First-principles data

| crystal | system | functional | remark | tilt angle of the tails relative to the surface normal [deg] |
|---|---|---|---|---|
| pristine RuAl(110) | ordered monolayer of the alcohol C18H38O (R-OH → RO* + ½ H2, R = octadecyl), 3.99 molecules per nm², 1 per cell | rev-vdW-DF2 | this kind of calculation missed its lab check; r2SCAN+rVV10's magnetism here may be an artefact; such tilts were far too large | 45 |
| unpassivated tetragonal W2N(001) slab with the β-Mo2N structure | ordered monolayer of the carboxylic acid C9H18O2 (R-COOH → RCOO* + ½ H2, R = octyl), 5.46 molecules per nm², 1 per cell | rev-vdW-DF2 | this kind of calculation missed its lab check; such tilts were far too large | 24 |
| clean aluminum (111) surface | ordered monolayer of the phosphonic acid C10H6F17O3P (R-PO(OH)2 → RPO3* + H2, R = 1H,1H,2H,2H-perfluorodecyl), 2.42 molecules per nm², 1 per cell | rev-vdW-DF2 | this kind of calculation missed its lab check; such tilts were far too large | 52 |
| bare TiN(100) | ordered monolayer of the amine C10H6F17N (R-NH2 → RNH2*, R = 1H,1H,2H,2H-perfluorodecyl), 2.8 molecules per nm², 1 per cell | rev-vdW-DF2 | this kind of calculation missed its lab check; such tilts were far too large | 46 |
| clean nickel (111) surface | ordered monolayer of the sulfonic acid C12H26O3S (R-SO3H → RSO3* + ½ H2, R = dodecyl), 3.85 molecules per nm², 1 per cell | rev-vdW-DF2 | this kind of calculation missed its lab check; such tilts were far too large | 51 |
| pristine AlN(10-10) | ordered monolayer of the alcohol C8H18O (R-OH → RO* + H*, R = octyl, H* on a surface anion), 3.24 molecules per nm², 1 per cell | rev-vdW-DF2 | this kind of calculation missed its lab check; such tilts were far too large | 55 |
| clean platinum (111) surface | ordered monolayer of the phosphonic acid C6H6F9O3P (R-PO(OH)2 → RPO3H* + ½ H2, R = 1H,1H,2H,2H-perfluorohexyl), 2.5 molecules per nm², 1 per cell | rev-vdW-DF2 | this kind of calculation missed its lab check; such tilts were far too large | 63 |
| clean iridium (111) surface | ordered monolayer of the alcohol C18H38O (R-OH → RO* + ½ H2, R = octadecyl), 3.93 molecules per nm², 1 per cell | rev-vdW-DF2 | this kind of calculation missed its lab check; such tilts were far too large | 47 |
| pristine NiAl(110) | ordered monolayer of the carboxylic acid C7H5F9O2 (R-COOH → RCOO* + ½ H2, R = 1H,1H,2H,2H-perfluorohexyl), 2.89 molecules per nm², 1 per cell | rev-vdW-DF2 | this kind of calculation missed its lab check; such tilts were far too large | 53 |